Task: estimate the PBEsol result for HfSiO₄ (P6̄m2, #187) (-4.5% (0001) biaxial strain, out-of-plane dimension fixed).
Answer: hole mass (harmonic mean over directions) 1.851 m_e, energy relative to the unstrained cell 78.62 meV/atom and mean in-plane stress, positive in tension -12.83 GPa

Q: What does PBEsol give for a 2D form of PbSe (biaxially strained in plane by +1.2%)?
A: The hole mass (harmonic mean over directions) is 0.126 m_e, the energy relative to the unstrained cell is 3.419 meV/atom and the mean in-plane stress, positive in tension is 0.943 N/m.